DFT results

| Formula | Symmetry | Case | Method | Theoretical E_gap [eV] | measured |
|---|---|---|---|---|---|
| HfAuAl | #189 | - | HSE06 | 0.00 | - |
| Sn2Pt2S7Te | #8 | sheared by +1.8% between the [001] and [010] axes | r2SCAN+SOC | 0.69 | - |
| IrN2 | #14 | +0.75% [100] uniaxial strain | r²SCAN | 0.51 | - |
| YPb2 | #11 | - | optB88-vdW | 0.00 | - |
| Rh2CuSi | #71 | - | LDA | 0.00 | - |
| ScGaAl2N4 | #65 | - | HSE06 | 3.47 | - |
| RbMgH2F | #123 | - | GGA-PBEsol | 2.52 | - |
| B4P2AsSb | #25 | - | GGA-PBEsol | 0.56 | - |
| AgGaGeS4 | #82 | - | HSE06 | 3.07 | AgGaGeS4 (Fdd2): band gap 2.8 eV |
| Sc4Mo4Sn3Ge | #107 | - | PBEsol+DMFT | 0.00 | - |
| CdZn2Te3 | #20 | - | LDA | 0.86 | - |
| HfNb2Se5Te | #8 | - | mTASK | 0.00 | - |
| In4AlPSb4 | #160 | - | GGA-PBEsol | 0.00 | - |
| NiPS | P3m1 | - | HSE06 | 0.00 | - |
| PtAgZn2 | Fm-3m | - | HISS | 0.00 | - |
| AgTeF6 | Fm-3m | - | HSEsol | 0.00 | - |